Simulation summary

According to DFT-r2SCAN, the (102) facet of InCu2Hf2 (P42/mnm) has a WF of 4.01 eV.

At the DFT-r2SCAN level, the (10-10) surface of TaMn2 (P63/mmc) shows a WF of 4.19 eV.

According to DFT-r2SCAN, the (111) surface of LaNi2As2 (P4/nmm) (no spin) has a WF of 3.97 eV.

At the DFT-r2SCAN level, the (114) facet of CuPd2La (I4/mmm) shows a WF of 2.99 eV.

At the r²SCAN+rVV10 level, the (11-20) surface of Y3Cu2Ga (P-3m1) shows a WF of 3.56 eV.

At the DFT-r2SCAN level, the (110) facet of ordered Zr0.5Ti0.5N (P4/mmm) shows a WF of 2.25 eV.

According to DFT-r2SCAN, the (110) facet of CuCoZr4 (P4/mcc) has a WF of 3.25 eV.

At the DFT-r2SCAN level, the (20-1) surface of TiTa2Se4 (C2/m) shows a WF of 4.40 eV.

At the DFT-PBEsol level, the (101) facet of Ni2B (I4/mcm) (no spin) shows a WF of 4.99 eV.

At the r²SCAN+rVV10 level, the (02-1) facet of Ni3Fe4 (P-1) shows a WF of 5.00 eV.

At the DFT-r2SCAN level, the (105) facet of InNb2 (I4/mmm) shows a WF of 4.08 eV.

At the DFT-r2SCAN level, the (10-11) facet of Mo2W3Nb2 (R-3m) shows a WF of 3.74 eV.

At the DFT-r2SCAN level, the (041) facet of Cu4LaSi2 (Cmmm) shows a WF of 3.88 eV.

According to DFT-r2SCAN, the (110) facet of CdY2Ge2 (P4/mbm) has a WF of 3.71 eV.

According to DFT-r2SCAN, the (114) facet of SnTi12Sb3 (Pmmm) has a WF of 3.64 eV.

At the DFT-r2SCAN level, the (001) facet of Al2W3GeSi3 (C2) shows a WF of 4.35 eV.

According to DFT-r2SCAN, the (31-2) facet of Zr2Hf3N4 (C2/m) has a WF of 2.69 eV.

According to DFT-r2SCAN, the (103) surface of RuCu2Zn5 (I4/mmm) has a WF of 4.06 eV.

At the rev-vdW-DF2 level, the (01-11) surface of hexagonal Sb2Te (P-3m1) shows a WF of 4.43 eV.

At the DFT-r2SCAN level, the (001) facet of Ni3Ta2 (I4/mmm) shows a WF of 5.17 eV.

At the DFT-r2SCAN level, the (111) facet of CuNb4Si (P4/mcc) shows a WF of 4.06 eV.

According to DFT-r2SCAN, the (10-14) surface of Ta6Zn7 (R-3m) has a WF of 4.19 eV.

At the DFT-r2SCAN level, the (131) facet of Hf3K2Se6 (C2/m) shows a WF of 3.09 eV.

At the DFT-r2SCAN level, the (100) facet of Sc3S4 (I4/mmm) shows a WF of 3.71 eV.

According to DFT-r2SCAN, the (112) facet of Mn2ScB2 (I4/mmm) has a WF of 4.55 eV.

At the r²SCAN+rVV10 level, the (111) facet of Sc2YO4 (Cmmm) shows a WF of 2.89 eV.

According to DFT-r2SCAN, the (041) facet of GaRh5Ti2 (Pbam) has a WF of 4.80 eV.

At the DFT-r2SCAN level, the (10-10) facet of Nb2SiC (P63/mmc) shows a WF of 4.08 eV.

At the r²SCAN+rVV10 level, the (010) facet of Ga3Cu2Y (C2/m) shows a WF of 4.24 eV.

According to DFT-r2SCAN, the (10-11) surface of Mg3Au2Zn (P-3m1) has a WF of 3.84 eV.

At the DFT-r2SCAN level, the (10-11) surface of ZnAl (R-3m) shows a WF of 4.28 eV.

At the DFT-r2SCAN level, the (11-22) facet of Cu2Ni3Tb (P6/mmm) (no spin) shows a WF of 4.08 eV.